Computed values

We ran SevenNet-l3i5 (machine-learned potential) on the (10-10) surface of Sc3Pt2Ag3 (space group P-62m) (12.5 Å film) and found that its surface energy σ is 1.3 J/m^2. We ran r2SCAN+SOC on the (110) facet of Ca<sub>4</sub>Au<sub>5</sub>In (space group P4/mmm) (5.0 Å thick layer) (remark: doubtful: it includes the strain energy of another functional's geometry) and found that its surface energy σ is 0.6 J/m^2. When the (100) surface of Ti3Ag (space group P4/nmm) (8.6 Å film) is calculated with DFT-HSE06 (remark: doubtful: it includes the strain energy of another functional's geometry), the surface energy σ is 1.8 J/m^2. When the (110) facet of Ta<sub>2</sub>NbRu (space group Fm-3m) (13.5 Å thick layer) is calculated with r2SCAN-L (remark: doubtful: it includes the strain energy of another functional's geometry), the surface energy σ is 2.5 J/m^2.